Formula, Case, Functional, Remark, "Core-level B 1s binding energy (from the Fermi level, calibrated to one measured line) [eV]"
clean (110) surface of molybdenum, "B atom (bonded to 3 Cl, and to 3 Mo of the surface) of intact adsorbed BCl3, areal coverage of 0.89 per square nanometer", PBEsol ΔSCF on r2SCAN+rVV10 geometries, "its lab check passed, but had no case like this; at best metastable, as a reacted form is lower", 191.92